According to r2SCAN-D4/SMD//B3LYP-D4, the aqueous cleavage of the Si-H bond of Si(SiH3)3-H (a cluster model of silicon) by HF with H3O⁺ (3 further explicit waters, etchant at 1 mol/L, its parts already together, direct path with no adduct) (remark: this method missed its lab check) has a Gibbs energy barrier at 25 °C (largest rise from the reactants or any minimum reached first) of 105.1 kJ/mol and a log10 of the Eyring rate per bond in s⁻¹ (25 °C, 1 mol/L of preassociated etchant) of -5.6.
At the PBEsol level, lanthanum telluride (LaTe2) (Pma2, orthorhombic) (r2SCAN structure, axes b < a < c) (remark: without dispersion, so weakly bound layers or chains may lie too far apart) shows a product ρλ of resistivity and mean free path (constant mean free path, along a) of 75.4 ×10⁻¹⁶ Ω m², a product ρλ of resistivity and mean free path (constant mean free path, along b) of 134 ×10⁻¹⁶ Ω m², a product ρλ of resistivity and mean free path (constant mean free path, along c) of 708 ×10⁻¹⁶ Ω m² and a product ρλ of resistivity and mean free path (constant mean free path, from the conductivity's mean over directions) of 135 ×10⁻¹⁶ Ω m².